Simulation summary

Crystal  Symmetry  Method  Remark  Magnetic moment [μ_B/atom]
NaRhBi  Pnma  DFT (r2SCAN)  -  0.00
lanthanum stannate pyrochlore  -  hybrid DFT (HSE06)  -  0.00
cubic Laves phase LaRu2  -  DFT (PBEsol)  -  0.00
YScBiO  P4/nmm, No. 129  r²SCAN+rVV10  the magnetic order is undecided  0.23
Dy4Se7  Pban, No. 50  DFT (r2SCAN)  4f moments left out; the magnetic order is undecided  0.04
magnesium oxide  Fm-3m, No. 225  r²SCAN+U+rVV10  -  0.00
potassium ditellurite  P2_1/c, No. 14  DFT (r2SCAN)  -  0.00
LuGa3Nb12O36  Cm, No. 8  r²SCANh  -  0.00
Zr5Sb4  P6_3/mcm, No. 193  DFT (r2SCAN)  -  0.00
vanadium(III) bromide  R-3, No. 148  r²SCAN+rVV10  the magnetic order is undecided  0.00
TiNb6Mo3  P2_1/m, No. 11  DFT (r2SCAN)  -  0.00
Sr4RhPt  C2/c  DFT (r2SCAN)  -  0.00